Calculated properties

According to r2SCAN, from the elastic constants, Ta9Ir8AuGa2Ge7 (I-4m2) has a polycrystalline P-wave velocity V<sub>P</sub> of 4.81 km s⁻¹, a polycrystalline transverse sound velocity of 2.45 km s⁻¹ and a Debye temperature θ<sub>D</sub> calculated from elastic constants of 311 K.